First-principles data

At the r2SCAN+rVV10 level, t-HfO2 (space group P42/nmc) with uncompensated vacancies on 6.25% of the O sublattice (stress-free, Hf32O60 cell) (remark: the tetragonal cell is distorted, and is tetragonal only on average) shows a cell volume per cation of 32.80 Å^3.
At the optB88-vdW//r2SCAN+rVV10 level, the reaction [C5H8O2]H* + RuO4 → [C5H8O2]ORuO2(OH)* at a full inhibitor layer of pivalic acid (bound by tBuCOOH + OH* → C5H9O2* + H2O; 2.8 per nm²) on amorphous SiO2 with 4.1 OH per nm² (1.45 nm² cell) (remark: not checked against measurements; one patch of a glass that a learned potential made; the slab has a lower form) shows a ΔETS (vs. separated reactants) of 0.87 eV, an Ea from the adsorbed state of 1.55 eV and an E(adsorbed products) − E(separated reactants) of -1.01 eV.
According to ωB97M-V without VV10//ωB97X-D3(BJ), gaseous Bi(vinyl)3 (name: trivinylbismuth) has a dipole moment μ of 0.07 D.
According to DFT-HSE06, H_O in the TaN(001)/a-HfO2/TaN(001) stack with 4.8 excess O per nm² (1.9 Å from the electrode's outer plane at interface 1, at a site bonded to 2 Hf + 1 Ta, 8.0×10¹³ per cm²) (remark: one site in one model; the defect moves or rebonds away from this site; only its sign was checked against measurements) has a shift in electron barrier height (positive if the EWF increases) of 0.08 eV.
According to r2SCAN+rVV10, Ga0.75Sc0.25N (wurtzite), Al content 16.7% of cation sites (stress-free, one quasi-random Ga28Sc12Al8N48 cell) has an a of 3.257 Å and a c-axis lattice parameter of 5.150 Å.
At the DFT-HSE06 level, substitutional beryllium on the boron site in zinc-blende BP [F-43m] (remark: this charge state isn't settled) shows a nearest-neighbour Be–P distance, charge state +1 of 2.01 Å and a Be displacement from the ideal lattice site, charge state +1 of 0.03 Å.
At the B2GP-PLYP-D3(BJ)//ωB97X-D3(BJ) level, the gas-phase ion-pair formation e⁻ + SiBr(OMe)2 → Si(OMe)2⁺ + Br⁻ + e⁻ (remark: not checked against measurements) shows a thermochemical onset at 0 K of 7.25 eV.
According to DFT-PBEsol, randomly distributed P_W substitutional defects in W [Im-3m] (3.0 per 100 lattice sites) has a mass density of 19.3 g/cm3 and a volume dilatation referred to a perfect lattice of as many sites (uncertain by no less than 0.5 percentage points) of -0.7 %.
At the PBEsol + defect scattering theory level, substitutional zinc on the ruthenium site in AlRu [Pm-3m] (remark: not checked against measurements) shows a specific residual resistivity (dilute limit) of 5.08 μΩ cm per at.%.
At the DFT-r2SCAN level, a Zn atom (bonded to 4 O; 3.19 Å from the defect) at interstitial H (charge -1; as a hydroxyl; nearest metals In at 2.5 Å, Zn at 2.5 Å, In at 2.8 Å, Ga at 2.9 Å and In at 3.0 Å) in a-InGaZnO4 at a low density of 4.75 g/cm³ (remark: such values missed their lab check; a learned potential made the glass; metals trap two of the electrons, and in HSE06 such forms are almost never as stable as charge +1; the sign means little, as η is near 1) shows a ⁶⁷Zn quadrupolar coupling constant C_Q of 17.8 MHz and a η (EFG) of 0.99.
At the PBE0-D3(BJ)//ωB97X-D3(BJ) level, the unimolecular decomposition of AlF2(NH2)(g) to AlF(NH2)(g) and F(g) (remark: not checked against measurements) shows a bond strength (BDE, 0 K) of 6.51 eV.
According to HSE06 (partly with r2SCAN force constants) + T-matrix and Boltzmann transport, interstitial zinc in alpha-Al2O3 (charge +2, no free-carrier scattering, 1e20 defects/cm³, averaged over directions) (remark: the same calculation in r2SCAN missed its lab check on dopants that give free carriers; the defect's scattering is probably a little low) has a κ_lat(200 K) of 45.6 W/m-K, a κ_lat(400 K) of 20.7 W/m-K and a κ_lat(600 K) of 14.2 W/m-K.
At the DFT-r2SCAN level, an O atom (bonded to 2 In and 1 Ga; 2.56 Å from the defect) at interstitial H (charge -1; as a hydroxyl; nearest metals Ga at 2.5 Å, In at 2.6 Å, In at 2.8 Å, In at 2.9 Å and In at 3.0 Å) in amorphous In-Ga oxide (In:Ga = 1:1) (remark: not checked against measurements; a learned potential made the glass; metals trap two of the electrons, and in HSE06 such forms are almost never as stable as charge +1; includes a lasting rearrangement of the glass; without the cell's charged background, about 0.2 eV higher per unit of positive charge; with the core hole its sign may differ) shows an O 1s binding energy shift in the initial-state approximation, relative to the O mean in the pristine film of -0.25 eV and a ΔEB(O 1s, initial state) with respect to the same site in the defect-free cell of 0.04 eV.
According to ωB97M-V//ωB97X-D3(BJ), gaseous GaMe2(CF3) (name: dimethyl(trifluoromethyl)gallium) (remark: not checked against measurements) has an adiabatic ionisation energy of 9.03 eV, an adiabatic electron affinity EA_ad of 0.58 eV and a vertical photodetachment energy of the anion of 1.53 eV.
At the CCSD(T)//ωB97X-D3(BJ) level, the gas-phase ionizing electron–CF3CF2CH3 collision yielding H + CF3CF2CH2⁺ + 2e with the ion in a rearranged structure (parent molecule: 1,1,1,2,2-pentafluoropropane) shows a thermochemical onset at 0 K of 12.67 eV.
At the ωB97M-V/SMD//B3LYP-D4 level, OH⁻-induced splitting of Ga(OH)2(H2O)-AsH2 (GaAs model cluster) at its Ga–As bond under aqueous conditions (1 further explicit water, etchant at 1 mol/L, hydrolysis) (remark: this method missed its lab check; the metal has fewer neighbors than in many solids, so may react far more easily than its film; the metal may hold too few waters; with so few waters the separated reactants lie too high, so the etchant seems too reactive; ωB97M-V's barriers on metals are below measured ones) shows a Gibbs free energy barrier at 25 °C (largest rise from the reactants or any preceding minimum) of 89.3 kJ/mol and a log10 of the Eyring rate constant per bond (s⁻¹) at 25 °C and 1 M etchant of -2.8.
At the ωB97M-V with measured sublimation enthalpies level, the reaction Mo((CH3)3CN)2(N(CH3)2)2(g) → Mo(s) + (CH3)3CNH2(g) + CH3C(CH2)CH3(g) + 2 CH3NCH2(g) + 1/2 H2(g) + 1/2 N2(g) (remark: this method missed its lab check) shows a 298 K reaction enthalpy of 0.44 eV.
According to ωB97M-V//ωB97X-D3(BJ), the gas-phase dissociation SiMe(NMe2)2⁺ → Si(NMe2)2 + CH3⁺ (remark: not checked against measurements) has an E_diss at 0 K of 6.38 eV.
According to r2SCAN+rVV10, the reaction Hf(OiPr)* + 3 Cl* → Hf vacancy + HfCl3(OiPr)(g) at a top Hf atom (originally bonded to 4 O and 3 Cl) on chlorinated monoclinic HfO2(-111) surface at a Cl coverage of 9.2 nm⁻² (1.31 nm² cell) (remark: not checked against measurements; a state may be metastable; includes the strain of a crowded layer; may include a rearrangement of the surface) has an etch product desorption energy of 1.90 eV.
At the rev-vdW-DF2//r2SCAN+rVV10 level, bis(2,4-dimethylpentadienyl)ruthenium adsorbed on a full inhibitor layer of bis(dimethylamino)dimethylsilane (bound by SiMe2(NMe2)2 → SiC6H17N2* + ½ H2; 1.9 per nm²) on clean (0001) surface of ruthenium (1.57 nm² cell) (remark: not checked against measurements) shows an energy of molecular adsorption, with negative values meaning bound of -0.65 eV.
At the RPBE-D3//r2SCAN+rVV10 level, HBr on GaN(0001) with 75% of top Ga sites capped by OH and 25% by H2O (coverage 0.95 per nm², reacted: split into Br (unbound) and H (on O), 1 Br-H bond opened) (remark: not checked against measurements; the slab has an unscreened polarization field; the surface is metastable, as it has a lower form; other products may be lower) shows an E_ads for reactive adsorption from the gas phase (negative if exothermic) of -0.83 eV.
According to scalar-relativistic r2SCAN, an isolated neutral Si–Sc atom pair (lowest electronic state found, relative to the separate atoms) (remark: not checked against measurements) has an interatomic potential at 1.6 Å of 3.978 eV, an interatomic potential at 1.8 Å of 0.228 eV, an interatomic potential at 2 Å of -1.423 eV and an interatomic potential at 2.2 Å of -2.061 eV.
At the LAK on r2SCAN geometries level, a Ga atom (bonded to 4 O at 1.81 to 1.93 Å) in amorphous Ga-Zn oxide (Ga:Zn = 2:1) (defect-free, quenched sample 2) (remark: such values missed their lab check; a learned potential made the glass) shows a ⁷¹Ga QCC (C_Q) of 22.3 MHz.
According to scalar-relativistic ωB97M-V, an isolated pair of neutral Sb and La atoms (lowest electronic state found, relative to the separate atoms) (remark: not checked against measurements) has an interatomic potential at 2.4 Å of -1.721 eV and an interatomic potential at 2.6 Å of -2.509 eV.